{"compound": "TaW2Mo3", "space_group": "No. 123", "system": "neutral Va_W, supercell size: 24 atoms", "method": "rev-vdW-DF2", "density of states within about 0.4 eV of the Fermi energy [states/eV per atom]": 0.689}
{"compound": "YNiCuZn", "space_group": "R3m", "method": "DFT (PBEsol)", "lowest q = 0 optical phonon frequency ν_opt (minus sign if imaginary) [cm^-1]": 96.72}
{"compound": "orthorhombic Cu2GeSe3", "system": "Zn_Cu, 25% Zn doping", "method": "vdW-DF3-opt2", "density of states within about 0.4 eV of the Fermi energy [states/eV per atom]": 0.180}
{"compound": "ordered Hf0.25Ti0.75NiSi", "space_group": "No. 215", "system": "neutral Ni_Si (site 2 of 2), supercell size: 24 atoms", "method": "vdW-DF-C09", "net magnetic moment of the simulation cell (spin only) [Bohr magnetons]": 0.002, "maximum site-projected spin moment [Bohr magnetons]": 0.001}
{"compound": "Zn2Al2InMnS8", "space_group": "No. 12", "method": "BLYP", "magnetic moment per atom [Bohr magnetons per atom]": 0.3}
{"compound": "RbVO3 (010) surface", "space_group": "No. 57", "system": "22.6 Å thin film", "method": "mBEEF", "remark": "doubtful: it includes the strain energy of another functional's geometry", "specific surface energy [J/m²]": 0.2}
{"compound": "YNi4In", "space_group": "No. 216", "system": "Co_Ni, on 1 of 16 sublattice sites", "method": "PBEsol+DMFT", "maximum PM-phase persistent d-shell moment [Bohr magnetons]": 0.589, "largest instantaneous d-shell magnetic moment [Bohr magnetons]": 1.534}
{"compound": "Hf2ZrN", "space_group": "Cmmm", "system": "(100) surface, 7.2 Å film", "method": "N12", "remark": "doubtful: it includes the strain energy of another functional's geometry", "specific surface energy [J/m²]": 2.0}
{"compound": "Li8Be4Sn3Ge", "space_group": "P-43m", "method": "hybrid DFT (HSE06)", "formation energy referenced to the F-43m phases of Li2BeSn and Li2BeGe [meV/atom]": 8.986}
{"compound": "Cu4TiTe4", "space_group": "No. 121", "system": "neutral Cu_Ti, supercell size: 36 atoms", "method": "DFT (r2SCAN)", "mean outward relaxation of the nearest neighbours around the defect [Å]": -0.016, "maximum host-atom displacement Δr_max [Å]": 0.098}
{"compound": "Ba2Pt", "space_group": "No. 166", "method": "DFT (LDA)", "calculated band-gap energy [eV]": 0.0}
{"compound": "ordered Nb2W2.5Mo0.5", "space_group": "No. 123", "method": "DFT (PBEsol)", "density of states within about 0.4 eV of the Fermi energy [states/eV per atom]": 0.560}
{"compound": "CuTeSeCl", "space_group": "P21/c", "system": "sheet, 2 layers", "method": "DFT (LDA)", "ionization potential (IP) [eV]": 5.3}
{"compound": "In7GaGeP7", "space_group": "No. 1", "system": "two solute atoms near each other", "method": "r²SCAN+D3(BJ)", "pair association energy (negative favors association) [eV]": -0.430}
{"compound": "AlVO4", "space_group": "P2/c", "system": "Mg substituting for Al, 1 in 4", "method": "hybrid DFT (HSE06)", "calculated largest spacing between adjacent energy levels near the Fermi level [eV]": 1.871, "calculated highest occupied to lowest unoccupied eigenvalue gap [eV]": 1.871, "net magnetic moment of the simulation cell (spin only) [Bohr magnetons]": 1, "maximum site-projected spin moment [Bohr magnetons]": 0.467}
{"compound": "CoAlF6 (10-10) surface", "space_group": "No. 148", "system": "4.3 Å thin film", "method": "DFT (LDA)", "magnetic moment per atom [Bohr magnetons per atom]": 0.4}